Formula, Symmetry, System, Functional, Calculated band gap [eV]
ZnHgSe2, P3m1, -, MN12-SX, 0.6
Hf2CSe, R3m, -, optB88-vdW, 0.0
TaSn3S4Se4, P3m1, -, HSE06+D3(BJ), 0.0
tetragonal zircon BiVO4, I41/amd, +3% uniaxial strain along [001], WC, 2.4